Relaxed structures from a DFT study of O on S's site at the S core of the 30° Shockley partial in ZnS (F-43m)

They can include metastable forms and reference structures, such as a clean host or a free molecule. Learned potentials proposed many of the starting structures, and made any amorphous part.

The defect in the dipole's cell (OS287Zn288, charge +1, net moment 1 μB), relaxed in r2SCAN:
576
Lattice="20.4859 -18.6917 0.9476 19.2474 18.6917 -1.1336 0 0 15.2456" pbc="T T T"
S 10.455 8.906 -0.547
Zn 12.666 9.674 -0.453
Zn 25.897 9.761 -0.532
S 12.69 12.032 -0.457
S 25.891 12.07 -0.497
S 14.903 5.796 -0.392
S 21.553 5.829 -0.361
Zn 17.105 6.577 -0.357
Zn 23.732 6.634 -0.424
S 17.096 8.916 -0.395
S 23.711 8.953 -0.445
Zn 19.298 9.704 -0.393
S 19.31 12.038 -0.378
Zn 14.91 12.797 -0.387
Zn 21.513 12.835 -0.409
Zn 21.613 3.505 -0.274
S 21.546 15.163 -0.35
Zn 17.183 15.936 -0.304
S 17.453 -0.404 -0.052
S 24.021 -0.406 -0.072
Zn 13.043 0.339 -0.058
Zn 19.619 0.385 -0.079
Zn 26.151 0.437 -0.104
S 22.004 -3.506 0.094
Zn 17.573 -2.732 0.097
Zn 24.198 -2.745 0.118
S 10.951 -0.572 0.078
S 26.526 -6.607 0.245
S 15.401 -3.527 0.174
S 28.75 -3.449 0.223
Zn 28.736 -5.836 0.315
Zn 11.037 -2.84 0.338
S 13.27 -6.665 0.371
Zn 8.84 -5.836 0.545
Zn 30.991 -2.778 0.542
S 8.835 -3.536 0.615
S 35.443 -3.547 0.626
Zn 4.503 -2.717 0.729
S 31.183 -0.399 0.809
S 37.784 -0.413 0.757
Zn 35.617 0.384 0.802
S 4.609 -0.4 0.866
Zn 2.458 0.398 0.924
S 35.755 2.715 0.983
Zn 8.925 0.184 1.094
Zn 4.883 3.453 1.142
Zn 31.472 3.605 1.114
S 31.446 5.9 1.182
Zn 29.255 0.627 1.319
S 9.315 2.555 1.262
S 29.256 2.872 1.349
Zn 7.136 6.554 1.292
S 11.554 5.726 1.423
Zn 27.02 6.69 1.353
S 27.01 8.994 1.363
Zn 24.812 12.887 1.415
Zn 11.549 3.336 1.478
S 24.853 5.856 1.479
Zn 13.757 6.533 1.503
Zn 20.432 6.607 1.542
S 13.772 8.892 1.459
S 20.413 8.937 1.51
Zn 15.98 9.677 1.508
Zn 22.607 9.74 1.466
S 16.005 12.024 1.518
S 22.615 12.064 1.487
Zn 18.216 12.812 1.531
S 16.113 2.704 1.612
S 22.736 2.715 1.641
Zn 18.302 3.485 1.638
Zn 24.886 3.543 1.558
S 18.241 5.818 1.553
S 18.263 15.151 1.594
Zn 20.478 15.952 1.568
S 20.732 -0.403 1.841
S 27.324 -0.387 1.831
Zn 16.309 0.378 1.827
Zn 22.897 0.392 1.82
S 14.149 -0.418 1.878
S 23.115 -15.958 2.036
S 18.689 -3.509 2.013
S 25.356 -3.494 2.044
Zn 20.874 -2.735 1.992
Zn 18.72 -15.176 2.061
S 25.396 -12.879 2.144
S 18.767 -12.844 2.13
Zn 20.978 -12.061 2.108
S 20.988 -9.722 2.125
Zn 23.197 -8.955 2.135
S 23.186 -6.609 2.097
Zn 25.391 -5.851 2.135
Zn 18.748 -5.839 2.095
Zn 27.564 -2.756 2.091
Zn 14.27 -2.739 2.064
Zn 14.413 -12.041 2.215
S 27.629 -9.768 2.21
Zn 16.588 -8.942 2.17
S 16.557 -6.619 2.154
S 29.849 -6.619 2.237
S 12.124 -3.58 2.246
S 14.392 -9.731 2.257
Zn 29.836 -8.992 2.291
Zn 12.15 -5.879 2.273
O 7.68 -0.594 2.318
Zn 9.963 -8.923 2.388
S 9.944 -6.617 2.434
Zn 32.074 -5.887 2.391
S 32.113 -3.522 2.449
Zn 34.356 -2.772 2.534
Zn 7.752 -2.494 2.479
S 5.59 -3.492 2.612
S 34.491 -0.422 2.697
Zn 6.012 0.241 2.706
Zn 32.361 0.43 2.737
Zn 38.899 0.39 2.672
S 1.337 -0.403 2.81
Zn 34.705 3.526 2.9
S 6.026 2.623 3.015
S 32.488 2.74 3.003
Zn 30.348 6.689 3.101
Zn 8.259 3.357 3.175
S 8.248 5.746 3.199
S 28.143 5.929 3.248
Zn 28.119 3.642 3.267
Zn 10.451 6.542 3.308
S 10.458 8.91 3.26
Zn 25.901 9.774 3.276
S 25.891 12.085 3.311
S 12.759 2.667 3.424
S 14.911 5.801 3.418
S 21.555 5.832 3.45
Zn 23.734 6.639 3.387
S 17.102 8.921 3.415
S 23.715 8.959 3.366
Zn 12.669 9.678 3.355
Zn 19.303 9.709 3.416
S 12.692 12.036 3.353
S 19.317 12.044 3.432
Zn 14.912 12.8 3.423
Zn 21.52 12.842 3.398
S 26.008 2.745 3.469
Zn 14.953 3.456 3.497
Zn 21.612 3.506 3.537
Zn 17.112 6.581 3.452
S 21.559 15.172 3.464
Zn 17.186 15.936 3.506
S 10.778 -0.483 3.629
S 19.437 2.712 3.558
S 17.43 -0.4 3.747
S 24.022 -0.405 3.744
Zn 12.908 0.321 3.727
Zn 19.601 0.386 3.728
Zn 26.151 0.44 3.709
Zn 22.019 -15.18 3.938
S 22.006 -3.506 3.911
Zn 17.561 -2.728 3.907
Zn 24.199 -2.744 3.931
S 19.798 -15.967 3.958
S 22.072 -12.84 4.008
Zn 17.687 -12.054 4.044
Zn 24.291 -12.075 4.03
S 24.309 -9.726 4.042
Zn 19.886 -8.947 4.033
S 19.863 -6.612 4.004
Zn 22.061 -5.846 3.996
S 15.383 -3.511 3.981
S 28.751 -3.448 4.034
S 15.481 -12.844 4.112
S 17.684 -9.725 4.072
Zn 26.523 -8.965 4.096
S 26.527 -6.603 4.051
Zn 15.441 -5.834 4.058
Zn 28.738 -5.835 4.124
Zn 10.978 -2.706 4.118
Zn 13.285 -8.945 4.167
S 13.258 -6.634 4.176
S 11.076 -9.698 4.278
Zn 8.823 -5.77 4.327
S 8.778 -3.457 4.366
S 35.446 -3.544 4.437
Zn 30.992 -2.777 4.352
Zn 4.519 -2.713 4.529
S 4.689 -0.386 4.598
S 31.182 -0.398 4.62
S 37.788 -0.414 4.568
Zn 35.62 0.383 4.614
Zn 2.507 0.392 4.685
S 35.758 2.713 4.794
Zn 4.884 3.472 4.877
Zn 31.473 3.611 4.924
S 31.447 5.907 4.991
Zn 29.256 0.631 5.13
S 9.419 2.667 5.144
Zn 7.13 6.584 5.065
S 29.257 2.876 5.16
S 11.586 5.805 5.24
Zn 27.021 6.697 5.163
S 27.011 9.002 5.172
Zn 24.803 12.863 5.228
Zn 11.621 3.452 5.294
S 24.854 5.859 5.29
Zn 13.793 6.573 5.313
S 13.787 8.923 5.27
S 20.413 8.937 5.322
Zn 15.995 9.694 5.318
Zn 22.606 9.735 5.277
S 16.014 12.038 5.329
S 22.607 12.06 5.3
Zn 18.225 12.822 5.342
S 16.114 2.711 5.426
Zn 18.304 3.487 5.45
Zn 24.884 3.544 5.369
S 18.242 5.821 5.365
Zn 20.434 6.607 5.353
S 18.273 15.161 5.405
Zn 20.488 15.966 5.378
Zn 9.742 0.321 5.465
S 22.733 2.716 5.452
S 27.326 -0.385 5.642
Zn 16.281 0.381 5.621
Zn 22.885 0.392 5.631
S 14.11 -0.399 5.655
S 20.718 -0.402 5.651
S 23.127 -15.961 5.83
S 18.678 -3.504 5.823
Zn 20.867 -2.734 5.803
Zn 18.723 -15.178 5.87
S 25.396 -12.864 5.925
S 18.771 -12.845 5.941
Zn 20.98 -12.061 5.915
S 20.992 -9.723 5.935
Zn 23.2 -8.955 5.943
S 23.19 -6.609 5.907
Zn 18.745 -5.835 5.907
Zn 25.394 -5.849 5.944
S 25.359 -3.493 5.854
Zn 27.567 -2.754 5.902
Zn 14.247 -2.717 5.868
Zn 14.411 -12.026 6.026
S 27.629 -9.746 6.009
Zn 16.586 -8.934 5.981
S 16.551 -6.609 5.964
S 29.852 -6.613 6.047
S 12.082 -3.526 6.015
S 14.386 -9.713 6.067
Zn 29.841 -8.984 6.098
Zn 12.133 -5.835 6.07
Zn 9.96 -8.903 6.186
S 9.931 -6.591 6.215
Zn 32.077 -5.883 6.202
S 32.115 -3.519 6.26
Zn 34.357 -2.77 6.345
Zn 7.761 -2.701 6.336
S 5.568 -3.511 6.434
S 34.491 -0.421 6.507
Zn 5.69 0.439 6.541
Zn 32.361 0.432 6.547
Zn 38.922 0.388 6.471
S 1.373 -0.388 6.598
S 7.817 -0.39 6.566
Zn 34.706 3.528 6.708
S 32.489 2.742 6.812
S 5.96 2.758 6.821
Zn 30.348 6.697 6.908
Zn 8.215 3.492 6.95
S 8.23 5.839 6.996
Zn 28.119 3.645 7.077
S 28.144 5.933 7.057
Zn 10.456 6.57 7.128
S 10.462 8.934 7.075
Zn 25.9 9.765 7.09
S 25.894 12.078 7.125
S 12.788 2.711 7.243
S 14.922 5.822 7.234
Zn 23.732 6.636 7.199
S 17.106 8.929 7.228
S 23.713 8.956 7.178
Zn 12.676 9.689 7.169
Zn 19.307 9.714 7.229
S 12.696 12.045 7.166
S 19.318 12.048 7.245
Zn 14.916 12.805 7.235
Zn 21.52 12.846 7.213
S 26.008 2.746 7.279
Zn 14.984 3.484 7.318
Zn 21.609 3.503 7.349
S 21.553 5.829 7.262
Zn 17.123 6.592 7.266
S 21.558 15.177 7.278
Zn 17.188 15.941 7.315
S 19.432 2.71 7.371
S 10.907 -0.422 7.548
S 24.021 -0.406 7.55
Zn 19.579 0.382 7.537
Zn 26.15 0.44 7.518
S 17.398 -0.396 7.555
Zn 13.036 0.397 7.569
Zn 22.026 -15.18 7.735
S 22.006 -3.507 7.718
Zn 17.544 -2.724 7.715
Zn 24.2 -2.745 7.741
S 19.806 -15.967 7.765
S 22.077 -12.84 7.814
Zn 24.296 -12.076 7.828
S 24.312 -9.725 7.849
Zn 19.889 -8.948 7.842
S 19.864 -6.613 7.811
Zn 22.063 -5.847 7.806
S 15.358 -3.498 7.786
S 28.753 -3.445 7.845
S 15.482 -12.842 7.917
Zn 17.689 -12.054 7.853
S 17.686 -9.725 7.878
Zn 26.523 -8.959 7.904
S 26.529 -6.597 7.861
Zn 15.43 -5.824 7.865
Zn 28.74 -5.832 7.935
Zn 10.986 -2.707 7.921
Zn 13.276 -8.918 7.975
S 13.237 -6.6 7.979
S 11.073 -9.687 8.079
Zn 8.845 -5.837 8.154
S 8.827 -3.527 8.223
S 35.449 -3.539 8.248
Zn 30.993 -2.774 8.163
Zn 4.514 -2.704 8.352
S 31.183 -0.396 8.43
S 37.795 -0.409 8.368
Zn 35.624 0.385 8.419
S 4.626 -0.369 8.469
Zn 2.449 0.406 8.533
Zn 8.973 0.392 8.533
S 35.759 2.715 8.602
Zn 4.841 3.52 8.719
Zn 31.472 3.611 8.733
S 31.446 5.907 8.798
Zn 29.256 0.63 8.939
S 9.313 2.705 8.876
Zn 7.118 6.616 8.889
S 29.257 2.876 8.969
Zn 27.021 6.691 8.975
S 27.013 8.995 8.984
Zn 24.806 12.864 9.043
Zn 11.568 3.401 9.094
S 11.563 5.773 9.051
S 24.853 5.856 9.101
Zn 13.772 6.556 9.127
S 13.779 8.91 9.083
S 20.413 8.937 9.134
Zn 15.988 9.687 9.13
Zn 22.606 9.736 9.089
S 16.009 12.032 9.141
S 22.61 12.062 9.112
S 16.114 2.707 9.247
Zn 24.884 3.541 9.18
S 18.242 5.819 9.18
Zn 20.433 6.606 9.166
Zn 18.219 12.818 9.154
S 18.264 15.157 9.217
Zn 20.476 15.96 9.193
S 22.733 2.713 9.263
Zn 18.305 3.485 9.268
S 20.72 -0.405 9.449
Zn 22.887 0.389 9.437
S 14.095 -0.397 9.524
S 27.325 -0.385 9.452
Zn 16.279 0.378 9.458
S 23.101 -15.949 9.649
S 18.677 -3.508 9.622
Zn 20.866 -2.737 9.609
Zn 18.726 -15.177 9.676
S 18.774 -12.845 9.749
S 25.384 -12.829 9.75
Zn 20.985 -12.062 9.724
S 20.995 -9.724 9.746
S 23.191 -6.61 9.718
Zn 18.744 -5.839 9.712
S 25.358 -3.494 9.666
Zn 27.567 -2.754 9.713
Zn 14.246 -2.724 9.694
Zn 14.412 -12.03 9.829
S 27.626 -9.722 9.826
Zn 23.203 -8.956 9.753
Zn 16.587 -8.937 9.786
S 16.55 -6.613 9.762
Zn 25.395 -5.85 9.758
S 14.387 -9.717 9.86
Zn 29.841 -8.973 9.915
S 29.853 -6.604 9.86
Zn 12.128 -5.808 9.892
S 12.061 -3.483 9.863
Zn 9.969 -8.925 10.005
S 9.945 -6.616 10.047
Zn 32.079 -5.878 10.015
S 32.116 -3.515 10.072
S 5.582 -3.505 10.245
Zn 34.359 -2.766 10.156
Zn 7.789 -2.73 10.169
S 34.495 -0.418 10.315
Zn 38.893 0.392 10.29
S 1.335 -0.393 10.426
S 7.895 -0.403 10.391
Zn 5.726 0.411 10.392
Zn 32.363 0.432 10.357
Zn 34.707 3.528 10.518
S 5.937 2.743 10.631
S 32.489 2.743 10.622
Zn 30.348 6.683 10.722
Zn 8.175 3.492 10.754
S 8.22 5.839 10.805
Zn 28.118 3.639 10.888
S 28.142 5.926 10.869
Zn 10.449 6.561 10.94
S 10.459 8.926 10.886
Zn 25.897 9.754 10.901
S 25.888 12.065 10.937
S 12.742 2.661 11.044
S 14.904 5.797 11.044
Zn 23.731 6.632 11.01
S 17.098 8.918 11.039
S 23.71 8.951 10.989
Zn 12.671 9.685 10.981
Zn 19.299 9.706 11.04
S 12.693 12.041 10.978
Zn 14.913 12.802 11.047
Zn 21.514 12.84 11.026
S 26.007 2.743 11.091
Zn 14.948 3.454 11.128
S 21.552 5.828 11.074
Zn 17.107 6.578 11.077
S 19.312 12.041 11.056
S 21.551 15.17 11.088
Zn 17.183 15.939 11.129
S 19.438 2.709 11.184
Zn 21.613 3.503 11.161
Zn 19.606 0.382 11.343
Zn 26.149 0.438 11.329
S 17.434 -0.404 11.358
S 24.02 -0.407 11.359
Zn 12.988 0.355 11.446
S 22.003 -3.509 11.526
Zn 17.558 -2.733 11.522
S 19.793 -15.964 11.58
Zn 22.01 -15.172 11.56
S 22.072 -12.834 11.632
S 19.862 -6.614 11.62
Zn 22.062 -5.85 11.617
S 15.379 -3.518 11.587
Zn 24.198 -2.747 11.552
S 15.482 -12.842 11.724
Zn 17.69 -12.055 11.662
Zn 24.288 -12.062 11.659
S 17.684 -9.726 11.687
S 24.31 -9.716 11.669
Zn 26.523 -8.958 11.73
Zn 19.888 -8.949 11.652
S 26.528 -6.596 11.678
Zn 15.438 -5.841 11.673
S 28.752 -3.444 11.658
Zn 13.282 -8.947 11.773
S 13.252 -6.635 11.767
Zn 28.739 -5.831 11.75
S 11.075 -9.704 11.898
Zn 11.016 -2.807 11.859
Zn 8.843 -5.866 11.979
Zn 30.993 -2.775 11.976
S 8.829 -3.562 12.053
S 35.444 -3.542 12.06
Zn 4.51 -2.717 12.169
S 11.019 -0.549 12.2
S 31.185 -0.396 12.241
S 37.785 -0.411 12.19
Zn 35.617 0.386 12.235
S 4.603 -0.384 12.275
Zn 2.434 0.404 12.345
Zn 8.949 0.399 12.356
S 35.755 2.716 12.416
Zn 4.838 3.507 12.547
Zn 31.473 3.606 12.546
S 31.446 5.901 12.613
S 9.295 2.706 12.664
Zn 7.125 6.585 12.723
Zn 29.255 0.627 12.751
S 29.257 2.872 12.781
Zn 27.019 6.684 12.787
S 27.007 8.986 12.797
Zn 11.554 3.383 12.907
S 11.558 5.758 12.859
S 24.851 5.853 12.913
Zn 13.764 6.547 12.938
S 13.775 8.902 12.893
S 20.408 8.933 12.945
Zn 15.983 9.681 12.942
Zn 22.602 9.73 12.9
S 22.604 12.053 12.923
Zn 24.801 12.854 12.855
Zn 24.885 3.539 12.992
S 18.238 5.818 12.989
Zn 20.43 6.604 12.977
S 16.007 12.027 12.952
Zn 18.217 12.815 12.966
S 18.262 15.154 13.027
Zn 20.475 15.96 13.004
S 16.115 2.702 13.051
S 22.735 2.712 13.075
Zn 18.303 3.487 13.075
Zn 22.892 0.389 13.25
S 14.215 -0.43 13.329
S 20.726 -0.404 13.266
S 27.324 -0.386 13.263
Zn 16.356 0.378 13.27
S 18.682 -3.509 13.436
Zn 20.869 -2.736 13.42
S 23.094 -15.952 13.464
Zn 18.722 -15.176 13.496
Zn 20.982 -12.061 13.544
S 23.188 -6.611 13.532
Zn 18.745 -5.84 13.524
S 25.356 -3.495 13.478
Zn 14.287 -2.752 13.511
Zn 27.565 -2.756 13.525
S 18.77 -12.843 13.564
S 25.384 -12.841 13.567
Zn 14.412 -12.036 13.641
S 20.991 -9.723 13.56
S 27.627 -9.745 13.645
Zn 23.201 -8.958 13.575
Zn 16.585 -8.942 13.598
S 16.551 -6.618 13.577
Zn 25.392 -5.852 13.573
S 14.386 -9.724 13.674
Zn 29.839 -8.985 13.73
S 29.851 -6.614 13.673
Zn 12.163 -5.932 13.713
S 12.158 -3.643 13.696
Zn 9.963 -8.944 13.823
Zn 32.075 -5.884 13.827
S 9.947 -6.639 13.87
S 32.113 -3.52 13.884
Zn 34.356 -2.77 13.969
Zn 7.773 -2.716 13.981
S 5.572 -3.523 14.054
S 34.491 -0.421 14.13
Zn 38.898 0.39 14.106
S 1.339 -0.395 14.248
S 7.824 -0.411 14.187
Zn 5.685 0.378 14.216
Zn 32.36 0.43 14.171
Zn 34.704 3.527 14.332
S 5.935 2.717 14.445
S 32.487 2.74 14.436
Zn 30.348 6.679 14.536
Zn 8.193 3.403 14.606
S 8.227 5.775 14.631
Zn 28.119 3.637 14.701
S 28.141 5.924 14.682
S 12.751 2.654 14.847
Zn 10.443 6.536 14.754
S 26.008 2.743 14.903
Zn 14.948 3.454 14.933
S 19.439 2.711 14.993
S 19.797 -15.966 15.395
Zn 22.019 -15.178 15.384
S 22.073 -12.839 15.447
S 19.86 -6.613 15.434
Zn 22.059 -5.847 15.429
S 15.479 -12.843 15.539
Zn 17.686 -12.054 15.476
Zn 24.296 -12.085 15.486
S 17.681 -9.726 15.501
S 24.31 -9.732 15.485
Zn 26.523 -8.971 15.545
Zn 19.884 -8.948 15.465
Zn 15.446 -5.848 15.493
Zn 13.289 -8.971 15.602
S 11.076 -9.709 15.716
